First-principles data

CePH [P63/mmc] by r2SCAN => mean Bader atomic volume of cerium 18.1 Å3, mean Bader atomic volume of phosphorus 23.9 Å3, mean Bader atomic volume of hydrogen 6.6 Å3
monoclinic Sr₂AgBiS₄ [P2/m] by r2SCAN+rVV10 => mean Bader atomic volume of silver 20.4 Å3, mean Bader atomic volume of strontium 18.4 Å3, mean Bader atomic volume of bismuth 22.0 Å3, mean Bader atomic volume of sulfur 29.5 Å3
Ca2Pt2In3 [C2/m] by r2SCAN => mean Bader atomic volume of calcium 14.4 Å3, mean Bader atomic volume of platinum 29.2 Å3, mean Bader atomic volume of indium 24.0 Å3
Zn2Ga5 [R-3m] by r2SCAN => mean Bader atomic volume of zinc 15.5 Å3, mean Bader atomic volume of gallium 19.0 Å3
orthorhombic Hg₂GeO₄ [Fddd] by r2SCAN => mean Bader atomic volume of mercury 20.0 Å3, mean Bader atomic volume of germanium 8.0 Å3, mean Bader atomic volume of oxygen 13.9 Å3
tetragonal V₂Fe₂Co₂GaAl [P4̄m2] by r2SCAN => mean Bader atomic volume of vanadium 9.8 Å3, mean Bader atomic volume of iron 14.1 Å3, mean Bader atomic volume of cobalt 14.2 Å3, mean Bader atomic volume of gallium 12.4 Å3, mean Bader atomic volume of aluminum 5.8 Å3
orthorhombic La₅Pt₂N₂ [Ima2] by r2SCAN+rVV10 => mean Bader atomic volume of lanthanum 23.8 Å3, mean Bader atomic volume of platinum 37.4 Å3, mean Bader atomic volume of nitrogen 17.1 Å3
tetragonal Hf₂NbRu₃ [P4/mmm] by r2SCAN => mean Bader atomic volume of hafnium 12.7 Å3, mean Bader atomic volume of niobium 13.7 Å3, mean Bader atomic volume of ruthenium 19.9 Å3
orthorhombic Sr₂Rh₃ [Cmce] by r2SCAN => mean Bader atomic volume of strontium 19.0 Å3, mean Bader atomic volume of rhodium 24.7 Å3
triclinic C₁₈H₂₂Br₄Hg₂S₂ [P1̄] by r2SCAN+rVV10 => mean Bader atomic volume of mercury 23.7 Å3, mean Bader atomic volume of carbon 10.3 Å3, mean Bader atomic volume of hydrogen 6.6 Å3, mean Bader atomic volume of sulfur 22.0 Å3, mean Bader atomic volume of bromine 39.0 Å3
orthorhombic Sr₂IrCuGa₄ [Amm2] by r2SCAN => mean Bader atomic volume of strontium 19.7 Å3, mean Bader atomic volume of iridium 25.9 Å3, mean Bader atomic volume of copper 17.8 Å3, mean Bader atomic volume of gallium 21.3 Å3
hexagonal Zr₁₀Ga₃Bi₃ [P6̄2m] by r2SCAN => mean Bader atomic volume of zirconium 18.6 Å3, mean Bader atomic volume of gallium 25.1 Å3, mean Bader atomic volume of bismuth 30.4 Å3